Calculated properties

H adsorbed on clean Ag(111), coverage 13.9 nm⁻², reaction 1/2 H2(g) → H(surface), 0.86 nm² supercell
functional: r2SCAN+rVV10
remark: this method missed its lab check
mean energy of reaction for building up this coverage from zero: 0.18 eV
average reaction energy from 10.4 per nm² to this coverage: 0.41 eV

bare monoclinic HfO2(001), surface Hf atom (bonded to 6 O; 0.8 Å below the adsorbate-free surface's top heavy atom) beside intact adsorbed RuCp2, coverage 0.95 per nm²
functional: r2SCAN on r2SCAN+rVV10 geometries
remark: the surface is metastable, as it has a lower form; a bond of the surface opens
ground-state Bader charge of Hf: 2.64 e
Q_Bader of Hf (final state, incl. core-hole charge): 2.77 e

amorphous indium zinc oxide with an atomic In:Zn ratio of 2:1, 12 O atoms (those within 4 Å of the defect) at an O vacancy (charge +2; the missing O was bonded to 1 In and 3 Zn; nearest metals Zn at 1.9 Å, Zn at 2.3 Å, Zn at 2.4 Å, In at 2.5 Å and In at 3.3 Å)
functional: r²SCAN
remark: not checked against measurements; a learned potential made the glass; without the cell's charged background, about 0.2 eV higher per unit of positive charge
site-averaged initial-state O 1s CLBE shift relative to the same sites without the defect: 0.21 eV

breaking of the Al-N bond in a cluster model of AlN, AlCl2(H2O)-NH2, on reaction with HCl in the aqueous phase, 3 extra explicit H2O, [preassociated etchant] = 1 M, via initial coordination of the entering group to the metal
functional: r2SCAN-D4/SMD//B3LYP-D4
remark: this method missed its lab check; includes the metal's uptake of water; the metal may hold too few waters
Gibbs free energy of the reactant complex relative to the separated reactants at 25 °C: -41.0 kJ/mol
activation free energy from the separated reactants to the first transition state (Al–Cl bond formation) at 25 °C: 6.1 kJ/mol
relative free energy of the pre-cleavage intermediate carrying a new non-aqua ligand on the metal (25 °C, sum of isolated reactants set to zero): -11.9 kJ/mol
relative Gibbs energy of TS2 (Al-N cleavage and H transfer, 25 °C, separated reactants = 0): 48.1 kJ/mol
ΔG of the product complex vs. separated reactants (25 °C): -19.1 kJ/mol

pristine NiSi(010) in the Pnma setting with b as the smallest lattice parameter, surface Ni atom (bonded to 4 Si, and to I and Hf of the adsorbate; 0.3 Å above the adsorbate-free surface's top heavy atom) beside intact adsorbed HfI4, surface concentration Γ = 0.89 nm⁻²
functional: RPBE ΔSCF on r2SCAN+rVV10 geometries
remark: its lab check passed, but had no case like this; the thin slab distorts; the surface is metastable, as it has a lower form; partly dissociated, with a bond stretched by over 18%; at best metastable, as a reacted form is lower
nickel 2p3/2 core-electron binding energy shift (ΔCEBE) from the same level in the substrate: -0.61 eV

a-InGaZnO4 terminated by OH at an areal density of 6.9 nm⁻², band of the O-H stretch of OH bonded to Ga (one mode per cell) at the reacting site before the step O-SiH2(NEt2)* + H2O → O-SiH2(OH)* + HNEt2 (earlier: SiH2(NEt2)2 binds at O-H and loses NEt2 as HNEt2), 1.2 nm² surface cell
functional: GGA-PBEsol
remark: such values missed their lab check in r2SCAN+rVV10; one small patch, and a learned potential made the glass
harmonic vibrational wavenumber ν̃: 3701 1/cm

cubic Ni3Si (nickel silicide) (Pm-3m, No. 221), V_Ni–N_i pair
functional: r²SCAN
relaxation volume V_rel calculated with a supercell of 216 lattice sites: 5.8 Å^3
d_min(defect–Ni): 1.77 Å
distance from the N defect atom to the center of the vacant site: 1.61 Å
QTAIM charge of the N defect atom: -1.02 e

amorphous Ta2O5 with 4.7 OH per nm², C atom (in C8H20N2OTa; bonded to 3 H and C; C-C 1.53 Å; one of 4 alike) of the adsorbed product of the step O-Ta(NtBu)(NEt2)2* + H2O → O-Ta(NtBu)(NEt2)(OH)* + HNEt2 (earlier: Ta(NtBu)(NEt2)3 binds at O-H and loses NEt2 as HNEt2), coverage 0.79 per nm²
functional: r2SCAN on r2SCAN+rVV10 geometries
remark: one small patch, and a learned potential made the glass; the surface is metastable, as it has a lower form; the product may have lower forms
ground-state Bader charge of C: -0.03 e
Q_Bader of C (final state, incl. core-hole charge): -1.09 e
adsorbate's uptake of Bader electrons in response to core ionisation (overstates the charge transfer): 0.07
range of initial-state C 1s core-level shifts among like atoms (max − min): 0.12 eV

α-cristobalite SiO2(101) with 4.9 single silanols per nm², band of the bend of OH bonded to Ru and Si (one mode per cell) at the reacting site before the step O-Ru(C5H5)* + H2O + H2O → O-Ru(OH)* + CpH + H2O (earlier: RuCp2 binds at O-H and loses Cp as CpH), 1.6 nm² cell
functional: r2SCAN+rVV10
remark: not checked against measurements
infrared intensity I_⊥ (per cell, field perpendicular to the surface plane): 6.4 km/mol

aqueous cleavage of the Si-O bond of Si(OSi(OH)3)(OH)2-OSi(OH)3 (a cluster model of SiO2) by water (helped by H3PO4), 3 additional explicit water molecules, 1 M etchant, associative mechanism
functional: r2SCAN-D4/SMD//B3LYP-D4
remark: this method missed its lab check; in ωB97M-V/SMD it lies below a neighboring minimum, so is no barrier from that side
activation free energy from the separated reactants to the first transition state (Si–O bond formation) at 25 °C: 47.0 kJ/mol

MgSiO3 with an amorphous structure, reaction Si-O + H2 → Si-H + H-O of one molecule with one Si-O bond, for a representative 1.68 Å bond between the Si under attack (bound to 4 O) and the leaving-group O (bound to 2 Si and 1 Mg, at 90° and 154° to the bond)
functional: r2SCAN on r2SCAN+rVV10 geometries
remark: barely checked against measurements; a learned potential made the glass; probably about 0.2 eV too low, to judge by coupled cluster on molecules; the search is unsure in glasses with a metal
transition-state energy relative to the gas-phase molecule and pristine glass: 2.56 eV
activation energy relative to the molecule's lowest-energy state next to the bond: 2.54 eV

bare bixbyite Sc2O3(111), ligand transfer O* + SF4 → O-SF3* + F*, which hands F to a top Sc atom (originally bonded to 5 O), 1.67 nm² cell
functional: RPBE//r2SCAN+rVV10
remark: not checked against measurements; the ligand ends on another atom
reaction energy from the separated reactants to the product: -0.97 eV
minimum ΔE_rxn over the sites sampled (separated reactants → product): -1.61 eV

GeSe2 with an amorphous structure, reaction Ge-Se + H2S → Ge-SH + H-Se of one molecule with one Ge-Se bond, for cleavage of one 2.44 Å bond selected for a low transition-state energy, where the attacked Ge has 2 Se neighbors and the departing Se has 2 Ge neighbors, with an Ge–Se–Ge angle of 94°
functional: PBE0-D3(BJ) on r2SCAN+rVV10 geometries
remark: the same calculation in r2SCAN+rVV10 missed its lab check on reaction energies; a learned potential made the glass; the attacked bond doesn't fully break
energy change on reaction, starting from the free gas and the gas-free glass (negative when favoured): 0.13 eV

C transport along the (11-22)/[1-100] symmetric tilt grain boundary in hexagonal close-packed Ru
functional: GGA-PBEsol
remark: the same calculation in r2SCAN missed its lab check
E_segr vs the solute in its ground-state site in bulk Ru (<0 = bound): -0.98 eV

amorphous Ga-Zn oxide (Ga:Zn = 5:1), O atom (of a hydroxyl; neighbours Ga at 1.89 Å (which has 4 O), Ga at 1.92 Å (4 O); H at 0.972 Å; 0.97 Å from the defect) at interstitial H (charge +1; as a hydroxyl; nearest metals Ga at 2.4 Å, Ga at 2.5 Å, Ga at 2.9 Å, Ga at 3.1 Å and Zn at 3.3 Å), 1 eV broadening, energy scale calibrated to ZnO's measured peak
functional: r2SCAN with half a core hole
remark: not checked against measurements; a learned potential made the glass
absolute height of the 1st of 2 peaks in the oxygen K-edge absorption spectrum: 2.20 Mb
peak absorption cross section at the oxygen K edge (2nd peak out of 2): 0.63 Mb

hydroxylated bixbyite In2O3(111), with 3.4 bridging OH per nm², reaction O-H* + Ti(NMe2)4 → O-Ti(NMe2)3* + HNMe2 (first ligand exchange), 1.78 nm² cell
functional: r2SCAN+rVV10
remark: not checked against measurements
adsorption energy of the reactant before it reacts (negative values mean binding): -1.75 eV
overall reaction energy at the best site found, separated reactants to separated products: -2.14 eV